DFT results

We ran r²SCAN+rVV10 on a two-layer Pt₂SbTe₂ slab (remark: this method failed a lab check: work of separation) and found that its separation work is 0.563 J/m2. When Cu₂O(111) deposited on KCuO₂(110) is calculated with r²SCAN+rVV10 with HSE06 band edges, the VBM of Cu₂O relative to KCuO₂ is 1.58 eV and the CBM of Cu₂O relative to KCuO₂ is 0.594 eV. When Pnma BaI2(100) on Fm-3m BaO(100) is calculated with r²SCAN+rVV10 with HSE06 band edges, the VBM of BaI₂ relative to BaO is -2.64 eV and the CBM of BaI₂ relative to BaO is -1.97 eV. When CuAu₃(111)/NbSi₂(0001) is calculated with r²SCAN+rVV10, the interface separation energy is 2.78 J/m2, the shortest film–substrate distance is 2.37 Å and the interfacial contact potential is 1.17 eV. We ran DFT-r2SCAN on Ta4GaSi in I422 and found that its ΔE_f is -0.45 eV atom⁻¹. When Cu₃NbSe₄(110)/La₂Si₂O₇(011) is calculated with r²SCAN+rVV10, the interface separation energy is 0.959 J/m2, the shortest film–substrate distance is 1.94 Å and the interface dipole potential step ΔV is 1.47 eV. When AgYTe₂(001)/Si₂N₂O(110) is calculated with r²SCAN+rVV10, the interface separation energy is 1.08 J/m2, the shortest film–substrate distance is 2.25 Å and the interface dipole potential step ΔV is -1.13 eV. We ran r²SCAN+rVV10 on ZrTe₅(010)/CrB(111) and found that its interface separation energy is 0.803 J/m2, its shortest film–substrate distance is 2.33 Å and its interfacial contact potential is -0.427 eV. When R-3m PtCoO2(0001) on Cmc21 Si2N2O(010), fit 3 is calculated with r²SCAN+rVV10 (remark: this method failed a lab check: work of separation), the interface separation energy is 3.63 J/m2. We ran r²SCAN+rVV10 with HSE06 band edges on P-6m2 WC(10-11) on C2/c Y2SiO5(20-1), fit 2 (remark: this method failed a lab check: a barrier's change between two metals on one substrate) and found that its Schottky barrier to the conduction band is 2.07 eV and its Schottky barrier to the valence band is 4.49 eV. We ran r²SCAN+rVV10 on Cu(001) on top of ζ-Fe2N-type Mo₂C(111) and found that its work of interfacial separation per unit area is 3.38 J/m2, its W_adh (upper limit 2 × metal surface energy) is 3.38 J/m2, its Young's contact angle is 47.7 deg and its metal–substrate distance is 1.14 Å. Measurements on Cu on Mo2C find a work of adhesion of 2.5 J/m² (1373 K, liquid metal, nonreactive, contact angle). We ran r²SCAN+rVV10 with HSE06 band edges on TlAlF₄(001) deposited on SrO(100) and found that its VBM of TlAlF₄ relative to SrO is -1.64 eV and its CBM of TlAlF₄ relative to SrO is -1.15 eV. When an Ag contact on BAs(110) is calculated with DFT-r2SCAN, the interfacial energy per unit area (γ_int) is 1.44 J/m2. When Ca₃SiO(110)/WSe₂(0001) is calculated with r²SCAN+rVV10, the interface separation energy is 0.555 J/m2, the shortest film–substrate distance is 3.01 Å and the interface dipole potential step ΔV is -1.29 eV. When P41212 SiO2(100) on R-3m RbLuS2(10-14) is calculated with r²SCAN+rVV10 with HSE06 band edges, the VBM of SiO₂ relative to RbLuS₂ is -3.45 eV and the CBM of SiO₂ relative to RbLuS₂ is 0.874 eV. We ran HSE06 with r²SCAN's spin-orbit shift on InOBr/ZrNBr bilayer and found that its theoretical bandgap of ZrNBr is 2.58 eV and its theoretical bandgap of InOBr is 3.65 eV. When Si₃Ge(112) [diamond structure (110)] deposited on YPtSb(110) is calculated with r²SCAN+rVV10 with HSE06 band edges, the VBM of Si₃Ge relative to YPtSb is -0.707 eV and the CBM of Si₃Ge relative to YPtSb is -0.524 eV. We ran r²SCAN+rVV10 on P-6m2 TaN(10-11) on Pnma CuSbS2(001) (remark: this method failed a lab check: work of separation) and found that its interface separation energy is 3.39 J/m2. When SiO₂(001) [P4₁2₁2]/AgScO₂(01-12) is calculated with r²SCAN+rVV10, the interface separation energy is 0.489 J/m2, the shortest film–substrate distance is 1.65 Å and the interface dipole potential step ΔV is 1.22 eV. When Fm-3m Th(100) on Fm-3m TaN(100) is calculated with r²SCAN+rVV10, the interface separation energy is 2.55 J/m2, the shortest film–substrate distance is 2.46 Å and the interfacial contact potential is 0.517 eV. When I41/amd TiO2(101) on F-43m BN(110) is calculated with r²SCAN+rVV10, the interface separation energy is 1.39 J/m2, the shortest film–substrate distance is 1.51 Å and the interface dipole potential step ΔV is -1.37 eV. When YMg(111)/Ti₂AlC(0001) is calculated with r²SCAN+rVV10, the interface separation energy is 2.80 J/m2, the shortest film–substrate distance is 2.88 Å and the interfacial contact potential is -1.54 eV. We ran r²SCAN+rVV10 on Rh(111) on top of HfO₂(111) (baddeleyite type) and found that its metal–substrate distance is 1.73 Å. When delta′-SrSiO₃ in P2₁/c is calculated with DFT-HSE06, the theoretical lowest direct bandgap is 6.53 eV.